Calculated properties

aqueous conversion of [Ba(OH)(H2O)7]⁺ (distorted dodecahedral, singlet) to [Ba(OH)(H2O)6]⁺ (capped octahedral, singlet), water gained or lost referenced to the liquid | r2SCAN-D4/SMD//B3LYP-D4 with no outer waters (remark: not checked against measurements) | standard Gibbs free energy change at 25 °C: 3.6 kJ/mol
aqueous conversion of [Sb(C6H6O7)(OH)] (distorted seesaw, singlet, ligand bound by 1 alcohol O and 2 carboxyl O, protonated at carboxyl O ×2) to [Sb(C6H5O7)(H2O)] (seesaw, singlet, ligand bound by 1 alcohol O and 2 carboxyl O, protonated at carboxyl O), balanced by liquid water; ligand, in any protonation state: citrate | PBE0-D3(BJ)/SMD//B3LYP-D4 with no outer waters (remark: not checked against measurements) | standard Gibbs free energy change at 25 °C: 5.4 kJ/mol
aqueous conversion of [Zn(C2H4NO2)(H2O)4]⁺ (octahedral, singlet, ligand bound by 1 amine N and 1 carboxyl O) to [Zn(C2H4NO2)(H2O)3]⁺ (trigonal bipyramidal, singlet, ligand bound by 1 amine N and 1 carboxyl O), balanced by liquid water; ligand, in any protonation state: glycinate | r2SCAN-D4/SMD//B3LYP-D4 with no outer waters (remark: not checked against measurements) | standard Gibbs free energy change at 25 °C: 7.1 kJ/mol
aqueous conversion of [TiO(C2H3O2)2(H2O)2] (distorted pentagonal bipyramidal, singlet, ligand bound by 4 carboxyl O) to [Ti(C2H3O2)2(OH)2] (octahedral, singlet, ligand bound by 4 carboxyl O), balanced by liquid water; ligand, in any protonation state: acetate | r2SCAN-D4/SMD//B3LYP-D4 with no outer waters (remark: not checked against measurements) | standard Gibbs free energy change at 25 °C: 0.5 kJ/mol
aqueous conversion of [NbO(NO3)(OH)2(H2O)2] (distorted octahedral, singlet, ligand bound by 1 O) to [NbO(NO3)(OH)2(H2O)] (octahedral, singlet, ligand bound by 2 O), balanced by liquid water; ligand, in any protonation state: nitrate | r2SCAN-D4/SMD//B3LYP-D4 with no outer waters (remark: not checked against measurements) | standard Gibbs free energy change at 25 °C: 0.5 kJ/mol
aqueous conversion of [CeF2(H2O)6]⁺ (dodecahedral, doublet) to [CeF2(H2O)5]⁺ (pentagonal bipyramidal, doublet), water gained or lost referenced to the liquid | r2SCAN-D4/SMD//B3LYP-D4 with no outer waters (remark: not checked against measurements; Ce's f orbital was held fixed, which can move it by several kJ/mol) | standard Gibbs free energy change at 25 °C: 5.4 kJ/mol
the aqueous conversion of [B(C6H6O7)(OH)(H2O)] (tetrahedral, singlet, ligand bound by 1 alcohol O and 1 carboxyl O, protonated at carboxyl O ×2) to [B(C6H6O7)(OH)] (trigonal planar, singlet, ligand bound by 1 alcohol O and 1 carboxyl O, protonated at carboxyl O ×2), balanced by liquid water; ligand, in any protonation state: citrate | PBE0-D3(BJ)/SMD//B3LYP-D4 with no outer waters (remark: not checked against measurements) | standard Gibbs free energy change at 25 °C: -6.3 kJ/mol
the aqueous conversion of [Ta(C7H3NO4)(OH)3(H2O)] (pentagonal bipyramidal, singlet, ligand bound by 2 carboxyl O and 1 ring N) to [TaO(C7H3NO4)(OH)(H2O)] (octahedral, singlet, ligand bound by 2 carboxyl O and 1 ring N), balanced by liquid water; ligand, in any protonation state: dipicolinate | PBE0-D3(BJ)/SMD//B3LYP-D4 with no outer waters (remark: not checked against measurements) | standard Gibbs free energy change at 25 °C: 17.4 kJ/mol